Computed values

crystal & space group & system & theory & remark & result \\
\hline
baddeleyite-type hafnium dioxide & - & N–Y complex (N_{O}–Y_{Hf}), charge -1, spin 1/2, on the O site with 4 Hf at a mean 2.20 Å, about C1 symmetry, nucleus: Y with 6 O at 2.14 to 2.32 Å and 1 N at 2.45 Å, part of the defect, 2.45 Å from the atom with the most spin & PBEsol on HSE06 geometries & this charge is never the stable one & net spin on the atom (in its Voronoi cell) 0.031 electrons \\
zinc(II) oxide & - & Ag–N complex (Ag_{Zn}–N_{O}), charge -1, spin 1/2, about C3v symmetry, nucleus: Ag with 1 N at 2.14 Å and 3 O at 2.25 to 2.26 Å, part of the defect, 2.14 Å from the atom with the most spin & r2SCAN on HSE06 geometries & - & net spin on the atom (in its Voronoi cell) 0.240 electrons \\
hexagonal lanthanum(III) oxide & - & vanadium substitutional on La, charge 0, spin 1, about C3v symmetry, nucleus: V with 4 O at 1.91 to 1.97 Å, part of the defect and with the most spin & r2SCAN on HSE06 geometries & - & net spin on the atom (in its Voronoi cell) 1.832 electrons \\
β-silicon nitride & - & Hf–O complex (Hf_{Si}–O_{N}), charge 0, spin 1/2, on the N site with 3 Si at a mean 1.73 Å, about Cs symmetry, nucleus: Si with 4 N at 1.66 to 1.76 Å, 3.05 Å from the atom with the most spin, mean of 2 alike & PBEsol on HSE06 geometries & this charge is never the stable one & net spin on the atom (in its Voronoi cell) 0.014 electrons \\
4H-silicon carbide & P63mc & Pd substitutional on Si, 4H polytype, charge -2, spin 1, on the hexagonal site of Si, about C3v symmetry, nucleus: Pd with 4 C at 2.09 to 2.14 Å, part of the defect and with the most spin & PBEsol on HSE06 geometries & the ground state is unsure & net spin on the atom (in its Voronoi cell) 0.637 electrons \\
rutile titania & P42/mnm & Al–Mg complex (Al_{Ti}–Mg_{Ti}), charge 0, spin 1/2, about C1 symmetry, nucleus: Ti with 6 O at 1.80 to 2.11 Å, 3.93 Å from the atom with the most spin & r2SCAN on HSE06 geometries & a lower, rearranged state exists & net spin on the atom (in its Voronoi cell) -0.001 electrons \\
tetragonal germanium oxide & - & Y substitutional on Ge, charge +1, spin 1, about C2v symmetry, nucleus: Y with 8 O at 2.04 to 2.85 Å, part of the defect, 2.32 Å from the atom with the most spin & PBEsol on HSE06 geometries & not a gapped ground state in this method & net spin on the atom (in its Voronoi cell) -0.008 electrons \\
silicon & - & In–Cr complex (In_{Si}–Cr_{i}), charge +1, spin 2, about Cs symmetry, nucleus: In with 4 Si at 2.45 to 2.68 Å and 1 Cr at 2.61 Å, part of the defect, 2.61 Å from the atom with the most spin & PBEsol on HSE06 geometries & - & net spin on the atom (in its Voronoi cell) 0.011 electrons \\
monoclinic ZrO2 & P21/c & Mo on Zr's site, charge +1, spin 1/2, about C1 symmetry, nucleus: Zr with 7 O at 2.05 to 2.27 Å, 3.43 Å from the atom with the most spin & HSE & - & net spin on the atom (in its Voronoi cell) 0.006 electrons; net s spin on the atom (in its PAW sphere) 0.003 electrons; net p spin on the atom (in its PAW sphere) 0.001 electrons; net d spin on the atom (in its PAW sphere) 0.003 electrons \\
cubic yttrium(III) oxide & Ia-3 & F–F complex (F_{O}–F_{O}), charge -1, spin 1/2, about C1 symmetry, nucleus: Y with 4 O at 2.19 to 2.34 Å and 1 F at 2.34 Å, with the most spin & PBEsol on HSE06 geometries & - & net spin on the atom (in its Voronoi cell) 0.214 electrons \\
zinc-blende GaAs & F-43m & Ga on As's site next to Zn on Ga's site, charge 0, spin 1/2, about Cs symmetry, nucleus: Ga with 1 Ga at 2.40 Å and 3 As at 2.44 to 2.49 Å, 2.4 Å from the atom with the most spin & r2SCAN on HSE06 geometries & probably depends on the cell's size & net spin on the atom (in its Voronoi cell) -0.002 electrons \\
ZrSiO4 & I41/amd & F on O's site next to a vacancy of O, charge 0, spin 1/2, about Cs symmetry, nucleus: Zr with 7 O at 2.10 to 2.29 Å, 3.01 Å from the atom with the most spin & r2SCAN on HSE06 geometries & this charge is never the stable one & net spin on the atom (in its Voronoi cell) 0.074 electrons \\
rutile SnO2 & P42/mnm & Ga on Sn's site next to N on O's site, charge -1, spin 1/2, about C2v symmetry, nucleus: Sn with 5 O at 2.07 to 2.09 Å and 1 N at 2.11 Å, 2.11 Å from the atom with the most spin, mean of 2 alike & DD-PBE0 on HSE06 geometries & - & net spin on the atom (in its Voronoi cell) -0.005 electrons \\
ordered Hf0.5Zr0.5O2 & Pc & La–H complex (La_{Hf}–H_{i}), polar orthorhombic phase, Hf and Zr in alternate (001) planes, charge -1, spin 1/2, about C1 symmetry, nucleus: La with 8 O at 2.23 to 2.96 Å and 1 H at 2.46 Å, part of the defect, 3.43 Å from the atom with the most spin & r2SCAN on HSE06 geometries & this charge is never the stable one & net spin on the atom (in its Voronoi cell) 0.042 electrons \\
bixbyite indium sesquioxide & Ia-3 & Zr–O complex (Zr_{In}–O_{i}), charge 0, spin 1/2, on the In site with 6 O at a mean 2.19 Å, about C1 symmetry, nucleus: O with 3 In at 2.11 to 2.23 Å and 1 Zr at 2.18 Å, 2.49 Å from the atom with the most spin & r2SCAN on HSE06 geometries & this charge is never the stable one & net spin on the atom (in its Voronoi cell) 0.027 electrons \\
magnesia & - & Sc–vacancy complex (Sc_{Mg}–V_{Mg}), charge +2, spin 3/2, about C2v symmetry, nucleus: Sc with 6 O at 2.05 to 2.17 Å, part of the defect, 3.57 Å from the atom with the most spin & r2SCAN on HSE06 geometries & - & net spin on the atom (in its Voronoi cell) -0.002 electrons \\
α-aluminium oxide & R-3c & Hf–Si complex (Hf_{Al}–Si_{Al}), charge +1, spin 1/2, about C3 symmetry, nucleus: Si with 3 O at 1.68 Å, part of the defect and with the most spin & HSE & this charge is never the stable one & net spin on the atom (in its Voronoi cell) 0.421 electrons; net s spin on the atom (in its PAW sphere) 0.140 electrons; net p spin on the atom (in its PAW sphere) 0.136 electrons; net d spin on the atom (in its PAW sphere) 0.016 electrons \\
zinc-blende SiGe & F-43m & B on Ge's site next to interstitial F, an ordered alloy, charge -1, spin 1/2, about Cs symmetry, nucleus: Ge with 4 Si at 2.40 to 2.41 Å, 3.25 Å from the atom with the most spin & r2SCAN on HSE06 geometries & this charge is never the stable one; probably depends on the cell's size & net spin on the atom (in its Voronoi cell) 0.017 electrons \\
low quartz (silicon dioxide) & - & Sn–Cu complex (Sn_{Si}–Cu_{i}), charge +2, spin 1/2, about C1 symmetry, nucleus: Sn with 4 O at 1.86 to 2.00 Å, part of the defect, 2.98 Å from the atom with the most spin & HSE & - & net spin on the atom (in its Voronoi cell) 0.001 electrons; net s spin on the atom (in its PAW sphere) -0.001 electrons; net d spin on the atom (in its PAW sphere) -0.001 electrons \\
carbon & Fd-3m & substitutional Mo atom, charge -1, spin 1/2, about D2d symmetry, nucleus: C with 4 C at 1.54 to 1.56 Å, 2.96 Å from the atom with the most spin, mean of 4 alike & r2SCAN on HSE06 geometries & - & net spin on the atom (in its Voronoi cell) 0.003 electrons \\
indium(III) phosphide & - & Sn–vacancy complex (Sn_{In}–V_{P}), charge +1, spin 1/2, about Cs symmetry, nucleus: P with 3 In at 2.56 to 2.57 Å and 1 Sn at 2.61 Å, 4.91 Å from the atom with the most spin, mean of 2 alike & r2SCAN on HSE06 geometries & this charge is never the stable one & net spin on the atom (in its Voronoi cell) 0.054 electrons \\
germanium & - & In–S complex (In_{Ge}–S_{Ge}), at the measured lattice, charge 0, spin 1/2, about C3v symmetry, nucleus: In with 3 Ge at 2.56 Å and 1 S at 2.65 Å, part of the defect, 4.03 Å from the atom with the most spin & DD-PBE0 on HSE06 geometries & the cell is far too small for this state; sensitive to the k-mesh & net spin on the atom (in its Voronoi cell) 0.008 electrons \\
gallium(III) phosphide & - & Li substitutional on Ga, charge -1, spin 1/2, about C3v symmetry, nucleus: P with 4 Ga at 2.36 to 2.38 Å, 3.75 Å from the atom with the most spin, mean of 3 alike & DD-PBE0 on HSE06 geometries & - & net spin on the atom (in its Voronoi cell) 0.047 electrons \\
Si2N2O & Cmc21 & C on N's site next to P on Si's site, charge +1, spin 1/2, about C1 symmetry, nucleus: P with 1 O at 1.56 Å, 2 N at 1.63 to 1.65 Å and 1 C at 1.73 Å, part of the defect, 1.73 Å from the atom with the most spin & DD-PBE0 on HSE06 geometries & - & net spin on the atom (in its Voronoi cell) 0.018 electrons \\